According to r2SCAN with HSE06 band edges, Ge on B's site in Y(BH4)3 (Fm-3c) (in equilibrium with the phases into which the crystal would decompose) has an energy of formation for net charge +1 with the electron chemical potential at the VBM of -1.10 eV, an energy of formation for net charge 0 with the electron chemical potential at the VBM of 3.60 eV and an energy of formation for net charge -1 with the electron chemical potential at the VBM of 8.30 eV. According to r2SCAN+rVV10 with HSE06 band edges, C on P's site in Sr2GaSiP (P21/m) (in the growth that favours it most) has an energy of formation for net charge 0 with the electron chemical potential at the VBM of 2.04 eV and an energy of formation for net charge -1 with the electron chemical potential at the VBM of 2.32 eV.